DFT results

Ca2Au2Ge [C2/c] by DFT (r2SCAN) -> Au quadrupolar coupling constant CQ (absolute value) 548 MHz, highest nuclear quadrupole resonance frequency of gold 279 MHz
Ba2LaTaO6 [P21/c], Ba on La's site, in the growth that favours it most by r²SCAN with HSE06 band edges (remark: further charges may be stable) -> ΔEf(q = 0) with the Fermi energy at the VBM 1.21 eV, ΔEf(q = -1) with the Fermi energy at the VBM 2.29 eV
BaSF [C2/m, no. 12], Cl-on-F substitution, Δμ at the growth limit of lowest defect ΔHf by r²SCAN with HSE06 band edges (remark: further charges may be stable) -> midgap formation energy 1.08 eV
Pd3In intermetallic [Pm-3m, no. 221], neutral missing In atom, indium-rich environment by DFT (r2SCAN) (remark: ends as Pd on In's site, 4.9 Å from a vacancy of Pd) -> change in net magnetisation 0.0 Bohr magnetons
BaAuSn2 intermetallic [Cmcm, no. 63] by DFT (r2SCAN) -> Au-site Vzz -7.85 ×10²¹ V/m², (Vxx − Vyy)/Vzz at the Au site 0.81
Ni12IrCu3 [P4/mmm], 193Ir Mössbauer spectrum by DFT (r2SCAN) -> ΔEQ(Ir) -0.38 mm/s, Ir-site Vzz -2.47 ×10²¹ V/m², (Vxx − Vyy)/Vzz at the Ir site 0.00
La3IrAu intermetallic [Cmcm, no. 63] by DFT (r2SCAN) -> Ir-site Vzz 6.74 ×10²¹ V/m², (Vxx − Vyy)/Vzz at the Ir site 0.92, Ir quadrupolar coupling constant CQ (absolute value) 133 MHz, highest nuclear quadrupole resonance frequency of iridium 75.3 MHz, Au-site Vzz -26.5 ×10²¹ V/m², (Vxx − Vyy)/Vzz at the Au site 0.12
NbCa5N4F2 [Amm2, no. 38] by hybrid DFT (HSE06) -> calculated electronic band gap 0.99 eV
CuLaBaSeS2 [Cmcm, no. 63], p-type transport by HSE06 + SOC -> thermopower at 600 K for a doping level of 1e+18 cm⁻³ 648 μV/K, thermopower at 600 K for a doping level of 1e+19 cm⁻³ 451 μV/K, thermopower at 600 K for a doping level of 1e+20 cm⁻³ 264 μV/K, thermopower at 600 K for a doping level of 1e+21 cm⁻³ 115 μV/K
tetragonal BaTiO3 (100)/tetragonal Pb2ZrTiO6 (110) [perovskite (100)] heterojunction by r²SCAN+rVV10 with HSE06 band edges (remark: this method missed its lab check) -> conduction band discontinuity ΔEc (positive if higher in the film) -0.40 eV
Rb2BiMoO8P [Ibca, no. 73], at T = 300 K by DFT (r2SCAN) -> frequency at which the normalised accumulated lattice thermal conductivity for 100 nm crystallites reaches 90% 796 cm⁻¹
Ca2ScOsO6 [P21/c] by DFT (r2SCAN) -> Os-site Vzz -2.14 ×10²¹ V/m², (Vxx − Vyy)/Vzz at the Os site 0.35, Os quadrupolar coupling constant CQ (absolute value) 44.5 MHz, highest nuclear quadrupole resonance frequency of osmium 22.7 MHz
AuNb2Se6 (gold niobium selenide) [C2/m, no. 12] by r²SCAN+rVV10 -> Au-site Vzz 14.5 ×10²¹ V/m², (Vxx − Vyy)/Vzz at the Au site 0.22, Au quadrupolar coupling constant CQ (absolute value) 191 MHz, highest nuclear quadrupole resonance frequency of gold 96.4 MHz
GaInZnSe2S2 [C2, no. 5] by DFT (r2SCAN) -> Zn a-axis RMS displacement at 298 K 0.111 angstrom, root-mean-square displacement of zinc atoms along b at 298 K 0.117 angstrom, rms vibrational amplitude of zinc in the c direction at 298 K 0.111 angstrom, In a-axis RMS displacement at 298 K 0.103 angstrom, root-mean-square displacement of indium atoms along b at 298 K 0.113 angstrom, rms vibrational amplitude of indium in the c direction at 298 K 0.105 angstrom
HfFeIn5 intermetallic [P4/mmm, no. 123] by r²SCAN + SOC -> magnetocrystalline anisotropy constant -1.60 MJ/m³, E_MCA -1.5 meV per magnetic atom
Ba3NiO4 (barium nickel oxide) [R-3, no. 148] by r²SCAN+U -> 11 component of the elastic stiffness tensor in Voigt notation 140 GPa, 12 component of the elastic stiffness tensor in Voigt notation 62.2 GPa, 13 component of the elastic stiffness tensor in Voigt notation 49.7 GPa, 33 component of the elastic stiffness tensor in Voigt notation 103 GPa, 44 component of the elastic stiffness tensor in Voigt notation 32.1 GPa, 14 component of the elastic stiffness tensor in Voigt notation 8.1 GPa